{"compound": "metathesis reaction Ga(C2H5)3 + Al(CH3)3 → Ga(C2H5)2(CH3) + Al(C2H5)(CH3)2 in the gas phase", "method": "collision-limit rate theory on r2SCAN-D4//ωB97X-D3(BJ)", "remark": "not checked against measurements; no saddle was found, and the real rate may be far lower", "decadic logarithm of an upper limit on the reaction rate constant in cm³ per molecule per second at 100 °C in the high-pressure limit": -9.5, "decadic logarithm of an upper limit on the reaction rate constant in cm³ per molecule per second at 200 °C in the high-pressure limit": -9.5, "decadic logarithm of an upper limit on the reaction rate constant in cm³ per molecule per second at 300 °C in the high-pressure limit": -9.4, "decadic logarithm of an upper limit on the reaction rate constant in cm³ per molecule per second at 400 °C in the high-pressure limit": -9.4}
{"compound": "the gas-phase protolysis GaF3 + N2H4 → Ga(NH2NH)F2 + HF", "method": "collision-limit rate theory on ωB97M-V//ωB97X-D3(BJ)", "remark": "this method missed its lab check on rates; no saddle was found, and the real rate may be far lower; the pair may be trapped as a complex", "decadic logarithm of an upper limit on the reaction rate constant in cm³ per molecule per second at 100 °C in the high-pressure limit": -13.8, "decadic logarithm of an upper limit on the reaction rate constant in cm³ per molecule per second at 200 °C in the high-pressure limit": -12.8, "decadic logarithm of an upper limit on the reaction rate constant in cm³ per molecule per second at 300 °C in the high-pressure limit": -12.2, "decadic logarithm of an upper limit on the reaction rate constant in cm³ per molecule per second at 400 °C in the high-pressure limit": -11.7}
{"compound": "gas-phase protolysis Rh(C2H4)2(acac) + CH3OH → Rh(C2H4)2(CH3O) + Hacac", "system": "Hacac: acetylacetone (enol), acac: acetylacetonate", "method": "collision-limit rate theory on r2SCAN-D4//ωB97X-D3(BJ)", "remark": "the same calculation in ωB97M-V missed its lab check on rates; no saddle was found, and the real rate may be far lower", "decadic logarithm of an upper limit on the reaction rate constant in cm³ per molecule per second at 100 °C in the high-pressure limit": -25.0, "decadic logarithm of an upper limit on the reaction rate constant in cm³ per molecule per second at 200 °C in the high-pressure limit": -21.3, "decadic logarithm of an upper limit on the reaction rate constant in cm³ per molecule per second at 300 °C in the high-pressure limit": -18.8, "decadic logarithm of an upper limit on the reaction rate constant in cm³ per molecule per second at 400 °C in the high-pressure limit": -17.1}
{"compound": "homogeneous gas reaction TiCl4 + SiH3 → TiCl3 + SiH3Cl (abstraction route)", "method": "collision theory for hard spheres 5 Å across", "remark": "not checked against measurements; no saddle was found, and the real rate may be far lower", "decadic logarithm of an upper limit on the reaction rate constant in cm³ per molecule per second at 100 °C in the high-pressure limit": -9.4, "decadic logarithm of an upper limit on the reaction rate constant in cm³ per molecule per second at 200 °C in the high-pressure limit": -9.3, "decadic logarithm of an upper limit on the reaction rate constant in cm³ per molecule per second at 300 °C in the high-pressure limit": -9.3, "decadic logarithm of an upper limit on the reaction rate constant in cm³ per molecule per second at 400 °C in the high-pressure limit": -9.2}